With PBEsol, we obtain for LaNiCuGe2 in I-4m2 a resistivity at 300 K of a square wire 8 nm wide of 19.7 μΩ cm.
With PBEsol, we obtain for K2Cd2SnAs in P4mm a resistivity at 300 K of a square wire 8 nm wide of 25.9 μΩ cm.
Calculations on AcAlSi2 in P-3m1 with PBEsol yield a resistivity at 300 K of a square wire 8 nm wide of 33.4 μΩ cm.
Calculations on CaGa2 in Imma with PBEsol yield a resistivity at 300 K of a square wire 8 nm wide of 42.3 μΩ cm.
Calculations on BaGaH in R-3m with PBEsol yield a resistivity at 300 K of a square wire 8 nm wide of 77.5 μΩ cm.
Calculations on ScCoAl4Si in P4/mmm with PBEsol yield a resistivity at 300 K of a square wire 8 nm wide of 21.0 μΩ cm.
Calculations on BaCu2In3 in P6/mmm with PBEsol yield a resistivity at 300 K of a square wire 8 nm wide of 23.5 μΩ cm.
Calculations on RbCo2P2 in I4/mmm with PBEsol yield a resistivity at 300 K of a square wire 8 nm wide of 23.8 μΩ cm.
Calculations on LaTiSi3 in P63/mmc with PBEsol yield a resistivity at 300 K of a square wire 8 nm wide of 67.8 μΩ cm.
Calculations on LuAl2GeSi in P3m1 with PBEsol yield a resistivity at 300 K of a square wire 8 nm wide of 17.9 μΩ cm.
Calculations on Ti2B2O in R-3m with PBEsol yield a resistivity at 300 K of a square wire 8 nm wide of 25.6 μΩ cm.
Calculations on LiPd in P-6m2 with PBEsol yield a resistivity at 300 K of a square wire 8 nm wide of 7.8 μΩ cm.
With PBEsol, we obtain for ScMgCd2 in Fm-3m a resistivity at 300 K of a square wire 8 nm wide of 20.5 μΩ cm.
With PBEsol, we obtain for InNbS2 in P-6m2 a resistivity at 300 K of a square wire 8 nm wide of 70.8 μΩ cm.
Calculations on SrPtAl2Si in I4mm with PBEsol yield a resistivity at 300 K of a square wire 8 nm wide of 28.6 μΩ cm.
Calculations on Li3Pd2 in R-3m with PBEsol yield a resistivity at 300 K of a square wire 8 nm wide of 7.2 μΩ cm.
Calculations on Ca4LaN3 in R-3m with PBEsol yield a resistivity at 300 K of a square wire 8 nm wide of 32.0 μΩ cm.
With PBEsol, we obtain for Pt4Be3 in P4/mmm a resistivity at 300 K of a square wire 8 nm wide of 13.2 μΩ cm.
Calculations on ordered BaCd0.5Zn0.5 in Fm-3m with PBEsol yield a resistivity at 300 K of a square wire 8 nm wide of 35.9 μΩ cm.
With PBEsol, we obtain for ordered LiMg0.5Zn0.5 in F-43m a resistivity at 300 K of a square wire 8 nm wide of 20.0 μΩ cm and a product of density and phonon-limited resistivity at 300 K of 22.9 μΩ cm g/cm³.
With PBEsol, we obtain for PtAu in R-3m a resistivity at 300 K of a square wire 8 nm wide of 15.0 μΩ cm.
Calculations on Ba2Bi3 in Immm with PBEsol yield a resistivity at 300 K of a square wire 8 nm wide of 46.9 μΩ cm.
Calculations on TaV2 Laves phase in Fd-3m with PBEsol yield a resistivity at 300 K of a square wire 8 nm wide of 93.7 μΩ cm.
Calculations on CsLa2Te3 in R3m with PBEsol yield a resistivity at 300 K of a square wire 8 nm wide of 76.1 μΩ cm.